thermal ALD of Ni on Ni(111) using NiCl2 and B2H6, doses: 10 Pa for 2 s then 100 Pa for 10 s, with 5 s purges by a mean-field microkinetic model on rev-vdW-DF2 (worse than guessing on published processes) (remark: this model missed its lab check; growth may be false or begin too cold, as the functionals may put it too far downhill; saturation is unsure, as dense layers rebuild the surface; unlimited, CVD-like growth from an endless supply of gas, with solid NiCl2 favoured; growth counts as unlimited only by its amount, and may be saturated) => net Ni GPC at 300 °C 39 atoms/nm²